DFT results

## a-In-Ga-O (cation ratio In:Ga = 1:5), O atom (neighbours Ga at 1.85 Å (which has 4 O), Ga at 1.91 Å (5 O), Ga at 2.10 Å (5 O); 2.45 Å from the defect) at interstitial H (charge -1; as H on metal; nearest metals Ga at 1.5 Å, Ga at 2.6 Å, Ga at 2.7 Å, In at 2.8 Å and Ga at 3.1 Å)
HSE06 ΔSCF on r2SCAN geometries results
remark: not checked against measurements; a learned potential made the glass; usually not the lowest form at this charge; includes a lasting rearrangement of the glass; without the cell's charged background, about 0.2 eV higher per unit of positive charge
O 1s chemical shift in binding energy, referenced to the average of all O sites in the defect-free film: -0.68 eV

## amorphous HfO2 on amorphous In3GaZn2O8, added O atom (bonded to 1 O at 1.45 Å, 1 Zn at 2.12 Å and 1 Hf at 2.21 Å; 1.0 Å into the amorphous HfO2 from the interface) at interstitial O (charge 0; 1.0 Å into the amorphous HfO2 from the interface) in a stack
PBEsol ΔSCF on HSE06 geometries results
remark: atoms' shifts narrowly missed their lab check; one small model of the interface
O 1s binding energy shift relative to the average inside the defect-free amorphous HfO2: 1.60 eV
O 1s initial-state shift with respect to the average binding energy in the interior of the amorphous HfO2 without the defect: 1.62 eV
ΔBE(O 1s), final-state component, w.r.t. avg. BE inside defect-free a-HfO2: -0.02 eV